DFT results

Within r2SCAN+rVV10, quasi-harmonic to first order, NiSeS [F-43m, No. 216] is found to have an average linear thermal expansion coefficient at 300 K (dispersion-corrected r2SCAN) of 4.5 10⁻⁶/K, an average linear thermal expansion coefficient from 300 to 1000 K calculated with r2SCAN of 4.5 10⁻⁶/K, a r2SCAN Grüneisen parameter γ at 300 K of 0.37 and a r2SCAN thermal pressure coefficient at 300 K of 0.76 MPa/K.